Computed values

At the r2SCAN level, CrCsCl₃ (Pm3̄m) shows a calculated bandgap of 0.0 eV.
At the r2SCAN level, AuCuBa₂O₂ (R3̄m) shows a calculated bandgap of 1.5 eV.
According to HSE06, SrI2 (R-3) has a calculated bandgap of 5.0 eV.
According to HSE06, La3Pt3Bi4 (I-43d) has a calculated bandgap of 0.0 eV.